Computed values

* Zn2Hg3S2Te3 (Cm): HSE computed bandgap energy 0.00 eV
* cubic PdCuAl2 (Fm-3m, No. 225): LDA (remark: doubtful: it includes the strain energy of another functional's geometry) formation energy per atom -0.57 eV atom⁻¹